According to HSE06, NaMg2AlS4 (I-42m, tetragonal) has a computed electronic band gap of 4.48 eV.

According to r2SCAN, Ca2NiAuIn4 (Amm2, orthorhombic) has an average DOS within approximately ±0.4 eV of the Fermi level of 0.384 states/eV per atom, a Γ-point frequency of the computational cell's topmost phonon branch of 190.5 cm⁻¹ and a mixing enthalpy with respect to Cmcm CaNiIn2 and Cmcm CaAuIn2 of 6.141 meV per atom.

At the HSE06 level, TlCdRhCl6 (P312, trigonal) shows a cell parameter a of 6.545 angstrom, a c-axis length of 7.107 angstrom, a calculated density of 3.983 g cm⁻³ and an average nearest-neighbour interatomic distance of 2.478 angstrom.

According to r2SCAN, YInO3 (Pnma, orthorhombic) (+1.6% (010) biaxial strain, out-of-plane dimension fixed) has an average nearest-neighbour interatomic distance of 2.186 angstrom, a minimum first-shell distance around In of 2.154 angstrom and a longest In bond length in the first coordination shell of 2.221 angstrom.

At the r2SCAN level, ordered Ga0.5Al0.5N (R-3m, rhombohedral) shows a computed minimum direct energy gap of 3.547 eV.

According to r2SCAN, Zr2TiN (P6_3/mmc, hexagonal) has a cell parameter a of 3.203 angstrom, a c-axis length of 15.13 angstrom, a calculated density of 6.035 g cm⁻³ and an average nearest-neighbour interatomic distance of 2.475 angstrom.

At the PBEsol level, Rb2NbMnF6 (Fm-3m, cubic) shows a formation energy per atom of -2.38 eV per atom.

According to HISS+SOC, PtPd3Ge2Si2 (Amm2, orthorhombic) has an average DOS within approximately ±0.2 eV of the Fermi level of 0.174 states/eV per atom.

At the r2SCAN level, SrTa2O6 (P-31m, trigonal) shows an energy relative to the P4/mmm phase of 12.20 meV per atom.

According to LDA, In2Ga3AsBi4 (Imm2) (remark: doubtful: it includes the strain energy of another functional's geometry) has a formation energy per atom of 0.00 eV per atom.

At the r2SCAN level, ordered Cd0.6Mg0.4S0.8Se0.2 (R3m, rhombohedral) (remark: without LO-TO splitting) shows a highest Γ-point phonon frequency of 374 cm⁻¹.

At the TASK level, Li3CeBi2 (P-3m1, trigonal) ((10-10)-plane biaxial strain: +0.75%) shows a maximum local spin moment of 0.957 μ_B.

According to AM05, Ag2HgSnS3Se (Cm, monoclinic) has a V/N of 25.0 A^3/atom.

According to HSE12s, Sr4ZnMg (P4/mmm) has an average DOS within approximately ±0.2 eV of the Fermi level of 0.830 states/eV per atom, a Voigt–Reuss–Hill shear modulus of 10.12 GPa, a Young's modulus (Voigt–Reuss–Hill average) of 25.19 GPa, a C11 of 29.59 GPa, a C12 of 8.47 GPa and a C13 of 12.25 GPa.

According to MACE-MPA-0 (machine-learned potential), Y3CuNi2 (P4/mmm) has a formation energy per atom of -0.33 eV per atom.

At the r2SCAN0 level, SrMg5As4 (P-3m1) shows a computed electronic band gap of 2.60 eV.

According to PET-MAD-S 1.6 (machine-learned potential), TiMo2Si6 (C222, orthorhombic) has a formation energy per atom of -0.46 eV per atom.

At the HSE06 level, LiCo2Si (Fm-3m, cubic) (using the LiRh2Si cell parameters) (remark: doubtful) shows a min. optical phonon freq. at Γ (imag. as negative) of 159.5 cm⁻¹.

At the HSE06 level, Ta6GaSb (Pm-3, cubic) shows a computed electronic band gap of 0.00 eV.

According to vdW-DF, LaPt2Al2B (P4/mmm, tetragonal) has a formation energy per atom of -0.70 eV per atom.

According to PBEsol, CoNi2CuAl4 (Pmmm, orthorhombic) has a computed electronic band gap of 0.00 eV.

According to PET-MAD-S 1.6 (machine-learned potential), HfZrCdAg (P4mm) (remark: doubtful: it relaxed to a cell whose proportions differ from the given one's by over 8%; without LO-TO splitting) has a highest Γ-point phonon frequency of 169 cm⁻¹.

At the PBEsol level, CaNiZn4 (P-6m2, hexagonal) (using the CaNiCu4 cell parameters) shows a ρλ figure of merit for c-axis transport of 7.879 10⁻¹⁶ Ω m².

According to PBEsol, B2 TiCo (Pm-3m) (+3% biaxial strain in the (110) plane) has a min. optical phonon freq. at Γ (imag. as negative) of 208.2 cm⁻¹.

According to PBEsol, LaPdZn2 (R3m, rhombohedral) has an average DOS within approximately ±0.2 eV of the Fermi level of 0.660 states/eV per atom and an average Fermi velocity of 4.358 10⁵ m/s.

According to PBEsol, LiTaRuSi (F-43m, cubic) has a C44 of 138.7 GPa, a νH of 0.289, an aggregate compressional wave velocity VP of 5.822 km/s, a vt (polycrystal) of 3.171 km/s and a Debye temperature (elastic) of 443.5 K.

According to PET-MAD-S 1.6 (machine-learned potential), Co2SbAsS2 (P2_1, monoclinic) (remark: without LO-TO splitting) has a highest Γ-point phonon frequency of 389 cm⁻¹.

According to PET-OMat-S (machine-learned potential), ZrZn2Si (P4/mmm, tetragonal) has a min. optical phonon freq. at Γ (imag. as negative) of 115.0 cm⁻¹.

At the r2SCAN level, NbFe2 (I4/mmm, tetragonal) shows a min. optical phonon freq. at Γ (imag. as negative) of 195.2 cm⁻¹.

At the PBEsol level, CsAlS2 (C2/c) (remark: without LO-TO splitting) shows a highest Γ-point phonon frequency of 518 cm⁻¹.

At the PBEsol level, Zn3MoO6 (R3) (+2% biaxial strain in the (0001) plane, other dimensions held) (remark: without LO-TO splitting) shows a highest Γ-point phonon frequency of 808 cm⁻¹.

According to r2SCAN, Mg4SnSe2Te3 (R3m) (+1% biaxial strain in the (0001) plane) has a V/N of 25.6 A^3/atom.